DFT results

Crystal & Symmetry & System & Theory & E_vac − E_F [eV] \\
\hline
MgPb2SnSe4 (010) surface & C2/m & film thickness 6.3 Å & r²SCAN & 4.3 \\